DFT results

RPBE//rev-vdW-DF2 run on Mo(CH2CHCH2)4 on the (110) surface of molybdenum (remark: the same calculation in rev-vdW-DF2 missed its lab check on binding energies) finished: free energy of adsorption with harmonic vibrational contributions at 200 °C and 10 Pa = 0.66 eV, free energy of adsorption with harmonic vibrational contributions at 300 °C and 10 Pa = 0.92 eV, free energy of adsorption with harmonic vibrational contributions at 400 °C and 10 Pa = 1.18 eV
optB88-vdW//rev-vdW-DF2 run on cyclo[CH2CH2CH2CH2CH2CH2CH2CH2] surface species on ruthenium (0001) (remark: the same calculation in rev-vdW-DF2 missed its lab check on binding energies) finished: free energy of adsorption with harmonic vibrational contributions at 200 °C and 10 Pa = 0.25 eV, free energy of adsorption with harmonic vibrational contributions at 300 °C and 10 Pa = 0.51 eV, free energy of adsorption with harmonic vibrational contributions at 400 °C and 10 Pa = 0.76 eV
RPBE//rev-vdW-DF2 run on adsorbed SiI4 on Si-terminated tetragonal MoSi2(112) (remark: the same calculation in rev-vdW-DF2 missed its lab check on binding energies; an adsorbate has partly split; some starts fell apart, so it may be short-lived) finished: free energy of adsorption with harmonic vibrational contributions at 200 °C and 10 Pa = 0.46 eV, free energy of adsorption with harmonic vibrational contributions at 300 °C and 10 Pa = 0.71 eV, free energy of adsorption with harmonic vibrational contributions at 400 °C and 10 Pa = 0.95 eV